Calculated properties

K₂Tl₂HgBr₆ in No. 12 | r2SCAN+rVV10 | m_e*: 1.40 m_0
LaY2ScSe6 in R3 | r2SCAN+rVV10 | bulk-to-shear modulus ratio: 2.97 | longitudinal sound velocity: 4.31 km/s | S-wave velocity V_S: 2.08 km/s | mean acoustic wave velocity: 2.33 km/s | θ_D: 228 K | κ_min: 0.50 W/(m·K)
Y₃Zn₂In in No. 123 | r²SCAN | In 5p PDOS per atom integrated over occupied states: 2.4 | band center ε_5p − E_F of occupied In states: -2.00 eV
Cd2GeP4 in Pnma | r²SCAN | energy separation between the two highest valence bands: 0.13 eV
TiW in No. 11 | r²SCAN | ρλ product along the least favorable axis: 9.49 ×10⁻¹⁶ Ω m²
MnPd₁₄Sb in No. 123 | r²SCAN | bulk elastic modulus: 175 GPa
Tb3Pt2Ga9 in Immm | r²SCAN | imaginary dielectric function ε_2 (interband only) at 3 eV: 18 | imaginary dielectric function ε_2 (interband only) at 5 eV: 9.3
K₃TlU₂Te₆ in No. 12 | r2SCAN+rVV10 | electron m* (∥ b): 29 m_0 | electron effective mass along a direction 23° from the reciprocal axis c*: 44 m_0
Li₂CaPuF₈ in No. 82 | r²SCAN | m*_DOS (electrons): 44 m_0 | effective density of states at the conduction band edge at 300 K: 7.4e+21 cm^-3 | ΔE to next CB (same spin): 0.00 eV | energy separation to the opposite-spin conduction band minimum: 0.94 eV | density of states effective mass of holes: 24 m_0 | N_V (300 K): 2.9e+21 cm^-3
Y2Rh5GeB2 in P4/mbm | r²SCAN | lightness in the CIE L*a*b* color space: 75 | a*: -1 | CIE 1976 b* coordinate: 2 | chroma C*: 2
Ca₂Zr₃O₈ in No. 12 | r²SCAN | bulk-to-shear modulus ratio: 2.35 | longitudinal sound velocity: 6.67 km/s | S-wave velocity V_S: 3.47 km/s | mean acoustic wave velocity: 3.89 km/s | θ_D: 477 K | κ_min: 1.3 W/(m·K)
Mg₄ZnGa₂ in No. 63 | r²SCAN | lightness in the CIE L*a*b* color space: 91 | a*: -1 | CIE 1976 b* coordinate: 0.00 | chroma C*: 1
Sc6Ge2AsTe3 in C2/m | r²SCAN | magnitude of the As quadrupole coupling constant: 2.01 MHz | maximum arsenic nuclear quadrupole resonance (NQR) frequency: 1.13 MHz
CsTcF₈ in No. 129 | HSE06 | calculated E_g: 2.62 eV
La₃Rh in No. 63 | r²SCAN | ρλ product along the least favorable axis: 21.4 ×10⁻¹⁶ Ω m² | spin polarization of the current: 8 %
FePdSi in No. 129 | r²SCAN | imaginary dielectric function ε_2 (interband only) at 0.5 eV: 52 | imaginary dielectric function ε_2 (interband only) at 0.75 eV: 53 | imaginary dielectric function ε_2 (interband only) at 1 eV: 36 | imaginary dielectric function ε_2 (interband only) at 1.25 eV: 30 | imaginary dielectric function ε_2 (interband only) at 1.5 eV: 24 | imaginary dielectric function ε_2 (interband only) at 2 eV: 17
Sc₂Mg₂PdPt₂Zn in No. 115 | r²SCAN | σ_abs/V for a small spherical nanoparticle in water at λ = 400–700 nm: 30 μm²/μm³ | σ_abs/V for a small spherical nanoparticle in water at λ = 700–1350 nm: 3.6 μm²/μm³
YCuOSe in No. 129 | r2SCAN + spin-orbit coupling | spin-splitting energy ΔE (VB): 0.00 meV | k-linear spin-splitting coefficient of the valence band: 0.00 eV Å | conduction-band spin splitting: 0.00 meV | coefficient α of the linear-in-k spin splitting in the conduction band: 0.00 eV Å
MgAg₃Al₃ in No. 148 | r²SCAN | average imaginary part of the interband relative permittivity (800–2500 nm): 16
SrRhPd2Ga4 in R-3m | r²SCAN | optical dielectric constant (real part, 633 nm): -1.2 | ε_2 at 633 nm: 11
CsCl-type LiAg in No. 221 | r²SCAN | bulk elastic modulus: 47 GPa
TmBi₂O₄Cl in No. 123 | r²SCAN | average volume of thulium atoms by Bader partitioning: 11.9 Å3 | average volume of bismuth atoms by Bader partitioning: 19.8 Å3 | average volume of oxygen atoms by Bader partitioning: 12.9 Å3 | average volume of chlorine atoms by Bader partitioning: 28.1 Å3
LaY₂In in No. 71 | r²SCAN | average Bader charge of La: 0.76 e | average Bader charge of In: -1.90 e
KCu2ICl2 in P21/m | r2SCAN+rVV10 | K 3p PDOS per atom integrated over occupied states: 6.0 | potassium 3p band centre (filled states only, valence band top at zero): -13.20 eV | Cu 3d PDOS per atom integrated over occupied states: 9.8 | copper 3d band centre (filled states only, valence band top at zero): -1.20 eV | I 5p PDOS per atom integrated over occupied states: 5.4 | iodine 5p band centre (filled states only, valence band top at zero): -3.18 eV
Mn₂Ru₃Ga in No. 65, Ru-99 Moessbauer spectrometry | r²SCAN | mean IS (vs. metallic Ru): -0.27 mm/s
K2HgSiS4 in C2 | r2SCAN+rVV10 | atomic volume: 25.1 Å^3/atom
BaCuP in No. 194 | r²SCAN | magnitude of the Cu quadrupole coupling constant: 66.5 MHz | maximum copper nuclear quadrupole resonance (NQR) frequency: 33.2 MHz | phosphorus electric field gradient (V_zz): -2.96 ×10²¹ V/m² | asymmetry parameter η of the P EFG tensor: 0.00
MnW₃(PO₄)₆ in No. 146 | r2SCAN+U | m_e*: 3.30 m_0
Rb₃LaAc₂Se₆ in No. 12 | r2SCAN+rVV10 | average volume of rubidium atoms by Bader partitioning: 29.5 Å3 | average volume of lanthanum atoms by Bader partitioning: 22.8 Å3 | average volume of actinium atoms by Bader partitioning: 26.2 Å3 | average volume of selenium atoms by Bader partitioning: 43.0 Å3
Pd12Au3Bi in P4/mmm | HSE06 | magnitude of the largest Pd magnetic moment within atomic spheres: 0.42 Bohr magnetons
UMo2O8 in Pban | r2SCAN+U | O 2p PDOS per atom integrated over occupied states: 4.7 | oxygen 2p band centre (filled states only, valence band top at zero): -4.08 eV
Bi₄SbS₇ in No. 8 | r2SCAN+rVV10 | first-neighbor distance r(Sb–S): 2.55 Å | first-neighbor distance r(Bi–S): 2.72 Å